First-principles data

At the rev-vdW-DF2 level, Cd substituting for Ga (Cd_Ga) in Sc4Ru2GaSn (space group R-3m) (1 out of 4) shows a DOS near E_F (about ±0.4 eV) of 0.532 states/eV per atom. According to LAK, Au4In3Sn2Sb (space group P3m1) has a DOS near E_F (about ±0.4 eV) of 0.348 states/eV per atom. At the HSE level, neutral N at an interstitial site (N_i) in ZrNb2C3 (space group Immm) (supercell size: 30 atoms) shows a DOS near E_F (about ±0.4 eV) of 0.248 states/eV per atom. At the GGA-PBEsol level, Tl substituting for Al (Tl_Al) (site 3 of 5) in La2GaAl7 (space group P-4m2) (with 14.3% thallium) shows a DOS near E_F (about ±0.4 eV) of 0.525 states/eV per atom. At the DFT-LDA level, MgTiPt6 (space group P4/mmm) shows a DOS near E_F (about ±0.4 eV) of 0.584 states/eV per atom. At the GGA-PBEsol level, SrCaCu2Cl8 (space group I422) shows a DOS near E_F (about ±0.4 eV) of 0.241 states/eV per atom, a spin polarization near E_F of -4.24 %, a maximum local spin moment of 0.449 μB and a ΔH_mix relative to SrCuCl4 (I4/mcm) and CaCuCl4 (I4/mcm) of 1.648 meV per atom. At the HSE level, neutral antisite Mg on the Co sublattice (Mg_Co) in MgZrCo (space group Cmcm) (supercell size: 36 atoms) shows a DOS near E_F (about ±0.4 eV) of 0.477 states/eV per atom. According to BEEF-vdW, neutral Cu at an interstitial site (Cu_i) in TaW3S7Se (space group Pm) (supercell size: 24 atoms) has a DOS near E_F (about ±0.4 eV) of 0.138 states/eV per atom. At the GAM level, vanadium substituting for Cr in CrMnRh6 (space group P4/mmm) (1 out of 4) shows a DOS near E_F (about ±0.4 eV) of 1.110 states/eV per atom, a spin polarization near E_F of 25.82 %, a total magnetization of the cell of 16.36 μB and a maximum local spin moment of 3.581 μB. At the vdW-DF-cx level, As substituting for Te (As_Te) (site 1 of 4) in HfTiSe2Te2 (space group P3m1) (1 out of 12) shows a DOS near E_F (about ±0.4 eV) of 0.383 states/eV per atom. According to HSE, W substituting for Cr in CrFeAs (space group P-62m) (1 in 9) (remark: not the ground state) has a DOS near E_F (about ±0.4 eV) of 0.255 states/eV per atom, a spin polarization near E_F of -6.36 %, a total magnetization of the cell of 43.74 μB and a maximum local spin moment of 3.191 μB. At the r²SCAN level, Fe substituting for Cu (Fe_Cu) in Zr2Cu2Si2AsP (space group P4mm) (1 out of 8) shows a DOS near E_F (about ±0.4 eV) of 0.208 states/eV per atom, a spin polarization near E_F of -19.11 %, a total magnetization of the cell of 2.537 μB and a maximum local spin moment of 2.285 μB. At the HSEsol level, a neutral La self-interstitial (La_i) in Ca6LaTe8 (space group I4/mmm) (supercell size: 30 atoms) shows a DOS near E_F (about ±0.4 eV) of 0.145 states/eV per atom. At the HSEsol level, Si substituting for As (Si_As) in Ni7GaAs2 (space group I4/mmm) (1 out of 10) shows a DOS near E_F (about ±0.4 eV) of 0.265 states/eV per atom. At the TM level, Pb substituting for Sn (site 3 of 3) in Ca2Ag3AlSn4 (space group C222) (1 in 12) shows a DOS near E_F (about ±0.4 eV) of 0.229 states/eV per atom. At the mBEEF level, C substituting for S (4-fold site) in Nb3S4 (space group P63/m) (12.5% C) shows a DOS near E_F (about ±0.4 eV) of 0.385 states/eV per atom. According to GGA-PBEsol, Ti2CrTa3C6 (space group P-1) has a DOS near E_F (about ±0.4 eV) of 0.361 states/eV per atom, a spin polarization near E_F of 11.05 % and a maximum local spin moment of 1.435 μB. At the r2SCAN+SOC level, a neutral vacant Al site (Va_Al) (2-fold site) in SrAg2Al5 (space group Immm) (supercell size: 32 atoms) shows a DOS near E_F (about ±0.4 eV) of 0.283 states/eV per atom. According to GGA-PBEsol, Sb substituting for Si (Sb_Si) in Y2Cr2CSi2 (space group C2/m) (1 out of 8) has a DOS near E_F (about ±0.4 eV) of 0.543 states/eV per atom. According to r2SCAN+rVV10, vanadium substituting for Zr (site 1 of 3) in HfZr2Co3 (space group P-3m1) (1 out of 12) has a DOS near E_F (about ±0.4 eV) of 0.499 states/eV per atom, a spin polarization near E_F of 58.91 %, a total magnetization of the cell of 18.92 μB and a maximum local spin moment of 1.823 μB. At the GGA-PBEsol level, C15 RbBi2 (remark: doubtful: the k-mesh, or the interpolation on it, may be too coarse) shows a DOS near E_F (about ±0.4 eV) of 0.298 states/eV per atom. At the HSE level, Pb substituting for Mo (Pb_Mo) (6-fold site) in WMo9Ge6 (space group C2) (1 out of 18) shows a DOS near E_F (about ±0.4 eV) of 0.540 states/eV per atom. At the r2SCAN+SOC level, Ta substituting for Sc (Ta_Sc) (next to 3 Al, 4 Cu, 1 Ir and 6 Sc) in Sc4IrCu2Al (space group R-3m) (1 out of 16) shows a DOS near E_F (about ±0.4 eV) of 0.560 states/eV per atom. At the HSE level, neutral C at an interstitial site (C_i) in Ca3MgPd8 (space group Cm) (supercell size: 36 atoms) shows a DOS near E_F (about ±0.4 eV) of 0.353 states/eV per atom. At the HSE level, Se substituting for O (site 1 of 4) in BaNb7O9 (space group P4/mmm) (1 in 18) shows a DOS near E_F (about ±0.4 eV) of 0.152 states/eV per atom. At the AM05 level, TaCuZn2 (space group Cmmm) shows a DOS near E_F (about ±0.4 eV) of 0.381 states/eV per atom. According to r²SCAN, neutral antisite Au on the Ir sublattice (Au_Ir) (site 3 of 3) in Ir5AuZn6 (space group Immm) (supercell size: 24 atoms) has a DOS near E_F (about ±0.4 eV) of 0.328 states/eV per atom. According to OFR2, Ce2Cu2In (space group P4/mbm) (remark: doubtful: the average over energy may be far from the value at the Fermi level itself, and can even change the other way) has a DOS near E_F (about ±0.4 eV) of 3.984 states/eV per atom. According to r²SCAN, Sn substituting for Pt (Sn_Pt) in PtSi2 (space group Pnnm) (1 out of 8) has a DOS near E_F (about ±0.4 eV) of 0.256 states/eV per atom. At the r2SCAN+SOC level, a neutral N interstitial in Sc6ZrS8 (space group Fm-3m) (30-atom cell) shows a DOS near E_F (about ±0.4 eV) of 0.420 states/eV per atom. At the DFT-LDA level, Nb5Co4Ru2Pt (space group Imm2) shows a DOS near E_F (about ±0.4 eV) of 0.990 states/eV per atom. According to GGA-PBEsol, MgScPt (space group P31m) has a DOS near E_F (about ±0.4 eV) of 0.757 states/eV per atom.